DFT results

According to rev-vdW-DF2, one magnesium atom incorporated on the iridium sublattice of IrSi at 0.6 Å below the silicon-terminated (011) face (indexed with b < a < c, Mg off-site after relaxation) has a h_Mg above the clean-surface top atomic plane of 0.43 Å, an off-site relaxation distance of magnesium of 1.10 Å, a shortest Mg–Ir distance of 2.66 Å, a shortest Mg–Si distance of 2.67 Å, a net Bader charge of Mg of 1.44 e and a largest host-lattice atomic displacement u_max of 0.32 Å. At the DFT-r2SCAN level, diffusion of the Al vacancy along the metastable form of the coincidence interface of Al-terminated θ-CuAl2(001) with N-terminated WC-type TaN(0001) (3:15 supercell match, relative rotation 15°, with the strain (0.1% and -3.7%) applied to TaN) (remark: this method missed its lab check; an idealized interface; the clean interface may be only metastable; a lower structure may exist) shows a migration energy along [010] of 1.79 eV, a migration energy along [-100] of 1.79 eV, a migration barrier along the easiest direction, referenced to bulk of 1.23 eV and a migration barrier in the easiest direction minus the bulk's, plus the segregation energy of -0.11 eV.